Simulation summary

the Si-Si cleavage reaction between F⁻(aq) and the Si(SiH₃)F₂-SiH₃ cluster model of silicon (6 further explicit waters, etchant at 1 mol/L, associative path) was studied in ωB97M-V/SMD//B3LYP-D4 (remark: this method missed its lab check), where its G(Int3) − G(separated reactants) at 25 °C (Int3: bond cleaved, new group on the centre) equals 20.9 kJ/mol, its G(TS4) − G(separated reactants) at 25 °C (TS4 involving 2 H transfers) equals 21.6 kJ/mol and its ΔG(separated reactants → product complex) at 25 °C equals -140.3 kJ/mol.
Within ωB97M-V/SMD//B3LYP-D4, the aqueous cleavage of the Si-O bond of Si(OSiH3)(OH)F-OSiH3 (a cluster model of SiO2) by water (helped by H3PO4) (3 further explicit waters, etchant at 1 mol/L, associative path) (remark: this method missed its lab check) is found to have a Gibbs energy of the third reaction intermediate (adduct) minus the summed Gibbs energies of the individual reactants at 25 °C of 54.8 kJ/mol.
HF₂⁻ attack on a Zr(OH)₃-OZr(OH)₃ cluster representing ZrO₂ with Zr–O bond rupture in aqueous medium (1 further explicit water, etchant at 1 mol/L, a path on which the metal first binds the new group) was studied in ωB97M-V/C-PCM//B3LYP-D4 (remark: this method missed its lab check; includes the metal's uptake of water; the metal may hold too few waters; with so few waters the separated reactants lie too high, so the etchant seems too reactive; forms with a further bridge, which can be much lower, were left out), where its ΔG(separated reactants → Int3, 25 °C) with the bond unbroken and a new metal-bound group other than H₂O equals -169.9 kJ/mol and its ΔG(separated reactants → product complex) at 25 °C equals -106.2 kJ/mol.
the H₃PO₄-assisted attack of water on SiF₃-OTi(OH)₃ (a cluster representing titanium silicate) that breaks the Si–O bond in aqueous solution (3 further explicit waters, etchant at 1 mol/L, associative path) was studied in ωB97M-V/SMD//B3LYP-D4 (remark: this method missed its lab check; includes the metal's uptake of water; the metal may hold too few waters; forms with a further bridge, which can be much lower, were left out), where its Gibbs energy of the third reaction intermediate (adduct) minus the summed Gibbs energies of the individual reactants at 25 °C equals 2.7 kJ/mol, its ΔG‡ of TS4 measured from the separated reactants at 25 °C (Si–O scission and H transfer) equals 33.1 kJ/mol and its ΔG(separated reactants → product complex) at 25 °C equals 18.0 kJ/mol.